Simulation summary

DFT-PBEsol gives the band of the bend of GeH bonded to three Si (2 modes per cell) at the reacting site after the step SiH4(g) → SiH3* + H* (at neighbouring atoms of two dimers in one row (bare Ge and bare Ge)) on bare Si(001) slab with the (2×1) reconstruction (2.4 nm² cell) (remark: not checked against measurements; the product may have lower forms; rough, from few k-points) an in-plane infrared intensity Ix + Iy per cell of 420 km/mol.
DFT-PBEsol gives the band of the bend of CH bonded to two C and Hf (mixed with the C-C stretch of CH bonded to two C and Hf; the 3rd highest in wavenumber of 5 such; 2 modes per cell) at the reacting site before the step O-H* + O-Hf(C5H5)(NMe2)2* → (O)2Hf(C5H5)(NMe2)* + HNMe2 (earlier: HfCp(NMe2)3 binds at O-H and loses NMe2 as HNMe2) on amorphous SiO2 with 4.1 OH per nm² (1.5 nm² cell) (remark: not checked against measurements; one small patch, and a learned potential made the glass; rough, from few k-points) an in-plane infrared intensity Ix + Iy per cell of 27 km/mol.